Simulation summary

## NbO6PPb2 (Pmm2), on the lattice of Pb2AsNbO6
B3LYP results
theoretical band gap: 1.32 eV

## CSiTaW (R3m), +2% biaxial strain in the (0001) plane
r²SCAN results
theoretical band gap: 0.00 eV

## rutile TiO2 (P42/mnm)
r²SCAN0 results
theoretical band gap: 4.38 eV
experimental value: band gap 3.0 eV (rutile, bulk)

## O6Si2Sn (C222)
HSEsol results
theoretical band gap: 4.91 eV